| crystal | space group | method | remark | energy of mixing ΔE_mix (reference states: MnIr4 and ReIr4, both in space group I4/m) [meV per atom] |
|---|---|---|---|---|
| Ir8MnRe | #83 | LAK | doubtful: it includes the strain energy of another functional's geometry | -1.238 |